Calculated properties

NbCa2O4 (I4/mmm, No. 139) | DFT (PBEsol) | average volume per atom: 13.3 Å³ per atom